First-principles data

According to PBEsol ΔSCF on r²SCAN+rVV10 geometries, a surface Ir atom (bonded to H and 9 Ir, and to Si of the adsorbate; 1.1 Å below the adsorbate-free surface's top heavy atom; one of 2 alike) beside reacted SiH3Cl (split into ClSi (on Ir and O), 2 × H (on Ir) and OH (with O from the slab, with no bond to the surface)) on Ir(111) surface with a 1/4 ML (2×2) oxygen overlayer in fcc hollow sites (coverage 0.98 per nm²) (remark: its lab check passed, but had no case like this; other products may be lower) has a core-level Ir 4f7/2 binding energy (from the Fermi level, calibrated to one measured line) of 60.66 eV and a core-level Ir 4f7/2 binding-energy shift (relative to the substrate's own line) of -0.15 eV.